{"compound": "bulk LaF3", "space_group": "P-3c1", "system": "etch reaction LaF3(s) + PEt3(g) → LaF3(PEt3)(g)", "method": "RPBE//r²SCAN+rVV10", "remark": "only r2SCAN+rVV10 has a lab check's verdict", "net reaction energy per atom removed [eV]": 1.68}
{"compound": "PtAl2", "space_group": "Fm-3m", "system": "Br migration by the interstitial mechanism, at rest Br takes a site of Pt and pushes that atom out", "method": "r²SCAN+rVV10 + harmonic transition-state theory on rescaled r²SCAN geometries and vibrations", "remark": "not checked against measurements; the lowest interstitial has a host atom off its site, which may take a high barrier to reach; in the undisturbed crystal it would dissolve less, bind to vacancies much more strongly and perhaps move faster; one saddle of the network is mostly a move of host atoms, with an assumed prefactor; reaching this path from the most stable site may cost more", "log₁₀ D (D in m²/s) at 100 °C": -43.6, "log₁₀ D (D in m²/s) at 400 °C": -27.1, "log₁₀ D (D in m²/s) at 800 °C": -19.5, "apparent activation energy of the diffusion coefficient at 400 °C [eV]": 2.74, "log10 of the diffusion pre-exponential factor D_0 (m²/s) at 400 °C": -6.6}
{"compound": "bare Pd(111)", "system": "ordered monolayer of the thiol C6H6S (R-SH → RS* + ½ H2, R = phenyl), 3.81 molecules per nm², 2 per cell", "method": "r²SCAN+rVV10 on rev-vdW-DF2 geometries", "remark": "not checked against measurements; r2SCAN+rVV10's magnetism here may be an artefact", "monolayer formation energy per molecule from the uncoated substrate and the vapor (negative values favorable) [eV]": -2.08, "work function Φ of the uncoated substrate [eV]": 5.33}
{"compound": "the reactant complex of the gas-phase insertion HfI4 + SiHCl → Hf(SiHClI)I3", "system": "singlet", "method": "PBE0-D3(BJ)//ωB97X-D3(BJ)", "remark": "not checked against measurements", "enthalpy change from the free reactants at 298 K [kJ mol⁻¹]": -92.6}
{"compound": "dissociation of adsorbed SiH2I2 into SiHI2* and H* on the Ru/Si-terminated (110) surface of CsCl-type RuSi at a Cl precoverage of 7.2 nm⁻²", "system": "0.97 nm² cell", "method": "r²SCAN+rVV10//rev-vdW-DF2", "remark": "the same calculation in rev-vdW-DF2 missed its lab check on clean surfaces' barriers; the surface itself rearranges; the layer rearranges into a higher form than its reference, and a lower one may exist; it binds differently on the clean surface; the clean surface's value is doubtful", "ΔΔE_TS (covered − clean, each vs. gas phase) [eV]": 2.00}
{"compound": "Li atom occupying an W site in amorphous Ni55W45", "system": "mean over sites", "method": "PBEsol on r²SCAN geometries", "remark": "not checked against measurements; a learned potential made the glass; only 1 site gave a value", "substitution energy relative to bulk Li and bulk W [eV]": 1.02}
{"compound": "cassiterite (tin dioxide)", "system": "pair made of an aluminum dopant on a tin site and a nitrogen dopant on an oxygen site, charge +4, C1 symmetry, local vibrational mode: the 6th highest of 6 found about its light atoms, in a phonon gap", "method": "r2SCAN", "remark": "the defect has a further local mode, which wasn't calculated", "fractional contribution of the defect's aluminum atom to the kinetic energy of the mode": 0.05}
{"compound": "dissociation of adsorbed CH3OH to adsorbed CH2OH and H on Ir(211) with 1.6 preadsorbed acetylacetonate ligands per nm²", "system": "1.82 nm² cell, acac: acetylacetonate", "method": "harmonic transition-state theory on rev-vdW-DF2", "remark": "this method missed its lab check on clean surfaces' barriers; the layer has a lower arrangement that the search missed; the layer rearranges into a higher form than its reference, and a lower one may exist; the search may have missed a lower arrangement of the layer; any barrier to entering the layer is left out", "decadic logarithm of the reactive sticking coefficient at 300 °C in the absence of blocking by the layer": -0.4}
{"compound": "uncovered W(100) substrate", "system": "one impact of a neutral 25 eV He atom, incident along the normal, on a line that passes 1.63 Å from W at the top and 1.06 Å from W 1.5 Å below the top, slab at 0 K, at the moment of the greatest force on the projectile", "method": "r²SCAN+rVV10 on r²SCAN geometries", "remark": "not checked against measurements; one trajectory, not a mean", "potential energy relative to the slab at rest and the projectile at infinity [eV]": 22.31}
{"compound": "amorphous In-Ga-Zn-O (In:Ga:Zn = 3:2:1)", "system": "Zn atom (bonded to 4 O; 2.57 Å from the defect) at interstitial H (charge +1; as a hydroxyl; nearest metals Ga at 2.4 Å, Zn at 2.4 Å, Zn at 2.6 Å, In at 2.6 Å and In at 2.7 Å)", "method": "r2SCAN", "remark": "such values missed their lab check; a learned potential made the glass", "⁶⁷Zn NQCC (C_Q) [MHz]": 32.3, "asymmetry parameter η of the electric field gradient tensor": 0.70}
{"compound": "amorphous In-Ga-Zn oxide (In:Ga:Zn = 2:3:1)", "system": "O atom (neighbours In at 2.06 Å (which has 6 O), In at 2.09 Å (4 O), In at 2.12 Å (6 O); 3.33 Å from the defect) at an O vacancy with one H 4.0 Å away (charge 0; as H on metal; the missing O was bonded to 2 In and 2 Ga; the metals nearest to the vacant site are In at 1.7 Å, Zn at 1.8 Å, Ga at 2.2 Å, Ga at 3.2 Å and Ga at 3.6 Å)", "method": "LAK on r²SCAN geometries", "remark": "not checked against measurements; a learned potential made the glass; it may ionize in a larger cell; this form is never the stable one in HSE06", "¹⁷O isotropic hfcc [MHz]": -54.8, "principal ¹⁷O hyperfine coupling constant of smallest magnitude [MHz]": -44.9, "¹⁷O hyperfine coupling A_yy (intermediate-magnitude principal value) [MHz]": -45.2, "largest-magnitude principal component of the oxygen-17 hyperfine interaction [MHz]": -74.2}
{"compound": "hydroxylated monoclinic ZrO2(-111), with 4.5 bridging OH per nm²", "system": "Si atom (bonded to 3 H and N, and to 2 O of the surface) of intact adsorbed trisilylamine, coverage 0.75 per nm²", "method": "r²SCAN+rVV10", "minimum bond distance r_min(Si–H) [Å]": 1.51, "longest Si–H bond length [Å]": 1.64, "r(Si-N) [Å]": 1.92, "shortest Si–O_surf bond distance [Å]": 1.82, "largest Si(adsorbate)–O(surface) bond distance [Å]": 1.87, "vertical offset Δz from the highest non-H atom of the pre-adsorption surface [Å]": 0.8}
{"compound": "bare Rh(111)", "system": "ordered monolayer of the alkyne C20H38 (R-C≡CH → RCC* + ½ H2, R = octadecyl), 5.36 molecules per nm², 1 per cell", "method": "r²SCAN+rVV10 on rev-vdW-DF2 geometries", "remark": "this kind of calculation missed its lab check; such changes were mostly too negative", "change in work function after coating (Δφ) [eV]": -1.50}
{"compound": "bare C54-TiSi2(001)", "system": "N atom (in C9H17N2Zr; bonded to 2 C and Zr, and to Ti of the surface) of reacted ZrCp(NMe2)3 (split into C9H17N2Zr (on Si and Ti) and C2H6N (on Ti)), coverage 0.64 per nm²", "method": "r²SCAN+rVV10", "remark": "the thin slab distorts; the surface is metastable, as it has a lower form; other products may be lower", "r(N-C) [Å]": 1.48, "r(N-Zr) [Å]": 2.34, "d(N–Ti_surf) [Å]": 2.16, "vertical offset Δz from the highest non-H atom of the pre-adsorption surface [Å]": 2.3}
{"compound": "4H-silicon carbide", "space_group": "P63mc", "system": "pair made of an aluminum dopant on a silicon site and a boron dopant on a carbon site, 4H polytype, charge +4, C3v symmetry, local vibrational mode: the highest of 2, mostly of atoms other than the defect's B, 2-fold degenerate, in a phonon gap", "method": "RPBE at r²SCAN's lattice", "remark": "its lab check passed, but had no case like this", "ν_harm [cm-1]": 686}
{"compound": "a-SiO2 terminated by OH at an areal density of 4.1 nm⁻²", "system": "band of the antisymmetric C-H stretch of CH2 bonded to C and N (mixed with the antisymmetric C-H stretch of CH3 bonded to N; one mode per cell) at the reacting site after the step (O)2Hf(NEtMe)2* + H2O → (O)2Hf(NEtMe)(OH)* + HNEtMe (earlier: Hf(NEtMe)4 binds at O-H and loses NEtMe as HNEtMe, then the grafted group loses NEtMe as HNEtMe to another O-H), 1.5 nm² cell", "method": "rev-vdW-DF2", "remark": "one small patch, and a learned potential made the glass; the product may have lower forms", "bond length averaged over the stretching bonds [Å]": 1.108}